Computed values

HISS predicts that InGa2Al2Sb5 (Cm) has a theoretical smallest direct gap of 1.486 eV and a hole mass (harmonic mean over directions) of 0.145 m_e.
BEEF-vdW gives Cu2HfSSe2 (C2/m) a theoretical smallest direct gap of 0.783 eV.
Experimentally, La2O3 (C-form, Ia-3) has an optical gap of 5.6 eV (film, onset of strong absorption, UV absorption edge). DFT-HSE06 predicts that the (10-11) surface plane of hexagonal lanthanum oxide (film thickness 11.8 Å) has a theoretical smallest direct gap of 2.013 eV.
MS0 predicts that the (11-20) surface plane of HgGaSbTe (R3m) (film thickness 6.6 Å) has a theoretical smallest direct gap of 0.746 eV.
HSE06+D3 predicts that InGaSe2 (Pmma) has a theoretical smallest direct gap of 1.498 eV and a hole mass (harmonic mean over directions) of 0.326 m_e.
DFT-HSE06 predicts that Rb2K2OBr2 (I4/mmm) has a theoretical smallest direct gap of 2.148 eV.
HSE12s predicts that the (100) surface plane of Zn5S2Te3 (I-4m2) (film thickness 4.1 Å) has a theoretical smallest direct gap of 2.623 eV.
DFT-HSE06 gives the (010) surface of InAl3P4 (Cm) (3.9 Å film) a theoretical smallest direct gap of 3.097 eV.
DFT-HSE06 gives Ga5PAs2Sb2 (I-4m2) a theoretical smallest direct gap of 0.802 eV.
In the lab, BaTiO3 (tetragonal, P4mm) shows a smallest direct gap of 3.05 eV (single crystal, 298 K, from k^2 extrapolation, optical absorption edge). optPBE-vdW gives BaTiO3 (barium titanate) (C2/m) a theoretical smallest direct gap of 3.863 eV.
DFT-r2SCAN predicts that InAlPAs (Pmm2) has a theoretical smallest direct gap of 1.557 eV.
vdW-DF-C09 predicts that the (001) surface plane of SnZnGe2O6 (C2/c) (film thickness 10.6 Å) has a theoretical smallest direct gap of 2.574 eV.
DFT-HSE06 predicts that ZnHfN2 (I-42d) has a theoretical smallest direct gap of 3.831 eV.
DFT-PBEsol gives RbK2NbO4 (I-42m) a theoretical smallest direct gap of 3.663 eV.
HISS gives KLiPdCl6 (P312) a theoretical smallest direct gap of 3.392 eV.
DFT-HSE06 gives InGa2AsSb2 (Imm2) a theoretical smallest direct gap of 0.594 eV.